First-principles data

Within DFT-HSE06, the Pd4As (0 0 1) surface in P-42_1c, tetragonal (t_film = 8.5 Å) is found to have a calculated Eg of 0.0 eV. the BeCd2SeTe2 (1 0 0) surface in Imm2, orthorhombic (t_film = 8.4 Å) was studied in SCAN, where its calculated Eg equals 1.7 eV.